DFT results

[PBE] VTiHf2O8 (Pm, #6), tantalum on the hafnium site (site 1 of 2), site fraction 1/4 (remark: doubtful): substitution energy = 2.01 eV
[PET-MAD-S 1.6 (machine-learned potential)] ReWO6 (Fm-3m, #225), vanadium on the tungsten site, site fraction 1/4: substitution energy = 0.61 eV
[r2SCAN] HgP4 (P21/c), Si substituting for P (next to 2 P), 1 in 24: substitution energy = 0.63 eV
[r2SCAN] Mg2SSe (P3m1, #156), bromine on the selenium site (site 1 of 2), site fraction 1/8 (remark: doubtful: it includes the strain energy of another functional's geometry): substitution energy = 2.14 eV
[r2SCAN] Sn3TiS7Se (Cm, #8), aluminum on the tin site (next to 6 S), site fraction 1/6: substitution energy = -0.85 eV
[optB88-vdW] Ge2Sb4SeTe7 (P1), Bi substituting for Sb (site 3 of 4), 1 in 8 (remark: doubtful: it includes the strain energy of another functional's geometry): substitution energy = -0.23 eV
[optB88-vdW] NbYO4 (P2/c, #13), molybdenum on the niobium site, site fraction 1/4 (remark: doubtful: it includes the strain energy of another functional's geometry): substitution energy = 3.15 eV
[PBEsol] NbZrO4 (P-4m2, #115), indium on the zirconium site, site fraction 1/4: substitution energy = 4.26 eV
[PBE] CuPt-ordered AlGaAs2 (R3m, #160), indium on the gallium site, site fraction 1/7: substitution energy = 0.31 eV
[PW91] zinc-blende SiGe (F-43m), Ga substituting for Si, 1 in 16 (remark: doubtful: it includes the strain energy of another functional's geometry): substitution energy = 0.10 eV
[revPBE+D3(BJ)] Si5GeN8 (Pm, #6), indium on the silicon site (site 1 of 5), site fraction 1/10 (remark: doubtful: it includes the strain energy of another functional's geometry): substitution energy = 6.27 eV
[LDA] Sn6C5Ge (P3m1, #156), boron on the carbon site (site 5 of 5), site fraction 1/15 (remark: doubtful: it includes the strain energy of another functional's geometry): substitution energy = -1.09 eV
[MACE-MPA-0 (machine-learned potential)] Be4Te3Se (P-43m), As substituting for Te, 1 in 12: substitution energy = 0.64 eV
[PBEsol] GeSi5 (P2/m, #10), aluminum on the germanium site, site fraction 1/4: substitution energy = 0.85 eV
[WC] Ge3Si5 (R3m), Al substituting for Ge (site 2 of 3), 1 in 12 (remark: doubtful: it includes the strain energy of another functional's geometry): substitution energy = 0.72 eV
[SevenNet-l3i5 (machine-learned potential)] lautite (CuAsS), selenium on the sulfur site, site fraction 1/8: substitution energy = 0.13 eV
[LDA] tetragonal SnF2, indium on the tin site, site fraction 1/8 (remark: doubtful: it includes the strain energy of another functional's geometry): substitution energy = 0.88 eV
[r2SCAN] β-NaS (P63/mmc), Sb substituting for S, under +1% of biaxial strain in the (0001) plane, 1 in 16 (remark: doubtful: it includes the strain energy of another functional's geometry): substitution energy = 2.10 eV
[PBEsol] Ga2PAs (C2), Ge substituting for P (site 3 of 3), 1 in 9 (remark: doubtful: it includes the strain energy of another functional's geometry): substitution energy = 1.34 eV
[r2SCAN] Zr3HfO8 (Pmm2, #25), yttrium on the zirconium site (site 2 of 2), site fraction 1/12 (remark: doubtful: it includes the strain energy of another functional's geometry): substitution energy = 2.57 eV
[PET-OMAD-S (machine-learned potential)] CdZnTe2 (P-4m2, #115), boron on the zinc site, site fraction 1/8: substitution energy = 2.63 eV
[PBE] PtTiSi2 (Pm, #6), silver on the platinum site (site 2 of 4), site fraction 1/8 (remark: doubtful: it includes the strain energy of another functional's geometry): substitution energy = 1.78 eV
[optB86b-vdW] Ti2CSn MAX phase, indium on the tin site, biaxially strained by +1.6% in the ordered crystal's own (0001) plane, 1 out of 8 (remark: doubtful: it includes the strain energy of another functional's geometry): substitution energy = 0.18 eV
[SevenNet-l3i5 (machine-learned potential)] Ti8C5 (R-3m, #166), fluorine on the carbon site (site 3 of 3), site fraction 1/10: substitution energy = -1.82 eV
[PBE] TaTi3Si8 (C222, #21), hafnium on the titanium site (site 2 of 2), site fraction 1/6: substitution energy = 0.33 eV
[r²SCAN+rVV10] Ga3InS4 (P3m1, #156), arsenic on the sulfur site (site 2 of 4), site fraction 1/16 (remark: doubtful: it includes the strain energy of another functional's geometry): substitution energy = 1.96 eV
[PBE] MoW3S3Se5 (P3m1, #156), chlorine on the selenium site (site 4 of 5), site fraction 1/15 (remark: doubtful: it includes the strain energy of another functional's geometry): substitution energy = 1.22 eV
[PET-OMat-S+D3(BJ) (machine-learned potential)] La2O2Se (P-3m1, #164), sulfur on the selenium site, site fraction 1/6: substitution energy = -0.47 eV
[LDA] Bi2Al2Te3 (R-3m, #166), selenium on the tellurium site (3-fold site), site fraction 1/12 (remark: doubtful: it includes the strain energy of another functional's geometry): substitution energy = -0.50 eV
[PBE] PdSi (P213), Ge substituting for Si, 1 in 16: substitution energy = 0.03 eV
[SevenNet-0 (machine-learned potential)] AlZr2N (P63/mmc, #194), indium on the aluminum site, site fraction 1/8: substitution energy = -0.01 eV
[PBE] ZnBeO2 (P3m1, #156), copper on the beryllium site, site fraction 1/9: substitution energy = 4.36 eV